DFT results

PBEsol predicts that DyLuNi2Ga4 (space group No. 38) (remark: not the ground state) has a magnetic moment of 0.6 μB per atom.
r2SCAN gives Ba2LaIrO6 (space group No. 12) (ε_biax = +1% in the (001) plane) a magnetic moment of 0.2 μB per atom.
PBEsol+U predicts that Ba3Fe3Si2TaO14 (space group No. 150) (parallel spin configuration) has a magnetic moment of 0.7 μB per atom.
rVV10 predicts that Ti3VS6Se2 (space group P3m1) has a magnetic moment of 0.1 μB per atom.